Simulation summary

compound; space group; case; functional; theoretical electronic band gap [eV]
Ru2AgCu3; Amm2; at 1.5 GPa; AM05; 0.00
monoclinic Au4K4Se3S; #6; -; evGW0@r2SCAN; 3.45
ZrTi3Ag2Cu2; I4mm; -; BEEF-vdW; 0.00
trigonal Pt2ZrS2Te4; #156; ε_biax = +2.25% in the (0001) plane, all other strains zero; LDA; 0.00